According to LC-ωPBE-D3(BJ)/SMD//B3LYP-D4, the aqueous cleavage of the Si-O bond of SiH(OSiH3)2-OSiH3 (a cluster model of hydrogen silsesquioxane) by HF with H3O⁺ (3 further explicit waters, etchant at 1 mol/L, its parts already together, an alternative to the lowest path found, associative path) (remark: this method missed its lab check) has a ΔG‡(25 °C, largest rise from reactants or any earlier minimum) of 79.1 kJ mol⁻¹. According to HSE06 on r2SCAN geometries, a Zn atom (bonded to 4 O at 1.92 to 1.99 Å) in low-density amorphous InGaZnO4 (5.53 g/cm³) (defect-free, quenched sample 1) (remark: such values missed their lab check; a learned potential made the glass) has a ⁶⁷Zn quadrupole coupling constant (C_Q) of 26.0 MHz. At the r2SCAN level, a C vacancy with 4 N in place of 4 Si beside it near the interface of SiO2 on the polar faces of 4H-SiC (3.8 Å into the 4H-SiC from interface 1, the Si face, (0001), of 4H-SiC against SiO2) (remark: one site in one model; includes a wider rearrangement of the stack; not checked against measurements) shows a passivation reaction energy (negative if exothermic) exchanging atoms with N2 molecules and Si (Fermi level at mid-gap of 4H-SiC) of 7.48 eV. According to scalar-relativistic LDA, an isolated system of one neutral yttrium atom and one neutral indium atom (lowest electronic state found, relative to the separate atoms) (remark: not checked against measurements) has an interaction energy ΔE_int at 2.2 Å of 0.697 eV, an interaction energy ΔE_int at 2.4 Å of -0.868 eV and an interaction energy ΔE_int at 2.6 Å of -1.660 eV.